Calculated properties

Cu2TiY in #123; PBEsol (remark: without LO-TO splitting); highest phonon wavenumber at q = 0 (without LO–TO splitting) 212 1/cm
ZnAlGaSe3Te in P1; DD-r2SCANH; calculated electronic band gap 3.0 eV
stannite copper cadmium tin selenide in #121, (100)-plane biaxial strain: -1.2%; CHGNet 0.3.0 (machine-learned potential); strain energy Es 0.381 meV/atom; average in-plane stress (tensile positive) -0.199 GPa
Sc4AsS4 in #87; r²SCAN; V/N 20 Å³ per atom